Crystal	Case	Method	Remark	Result
low-cristobalite SiO2(101) (single-silanol coverage: 4.9 nm⁻²)	band of the antisymmetric deformation of CH3 bonded to Hf (2 modes per cell) at the reacting site after the step O-H* + Hf(MeCp)2Me(OMe) → O-Hf(MeCp)2Me* + MeOH, 1.6 nm² surface cell	PBEsol	not checked against measurements; the product may have lower forms; rough, from few k-points	IR intensity per cell summed over both in-plane directions 2.0 km/mol
bare Cu(111) surface	band of the antisymmetric Cu-O stretch of O bonded to three Cu (2 modes per cell) at the reacting site after the step RuO4 → RuO3* + O*, 0.9 nm² surface cell	r2SCAN+rVV10	not checked against measurements; the product may have lower forms	per-cell infrared absorption intensity for light polarized normal to the surface 0.0 km/mol